DFT results

a qubit's simulation run on face-centered cubic Pb, resistance: 4, gap: 1.58 finished: qubit's frequency = 44.7 GHz